DFT results

Compound & Space group & Case & Method & Shortest Rh-Cu distance [Å] & Displacement of Rh off the lattice site [Å] \\
\hline
copper (Cu) & Fm-3m & substitutional In-Rh pair (both on Cu sites), 108-site cell, d$_{pair}$ = 2.63 Å, site-to-site distance 2.53 Å, 4 host neighbors in common & r2SCAN & 2.52 & 0.07 \\